DFT results

At the transition-state theory on r2SCAN+rVV10 level, a single copper adatom on Al(111) whose surface layer is a quarter Ga (remark: not checked against measurements; the adatom is metastable, as it's lower once it enters or rearranges the surface; the added element's arrangement is assumed; the prefactor is assumed, and may be tenfold off) shows an exchange frequency per pathway with a surface atom at 25 °C of 1.4e+09 s⁻¹, an exchange frequency per pathway with a surface atom at 100 °C of 6.3e+09 s⁻¹, an exchange frequency per pathway with a surface atom at 250 °C of 3.6e+10 s⁻¹ and an exchange frequency per pathway with a surface atom at 400 °C of 9.5e+10 s⁻¹.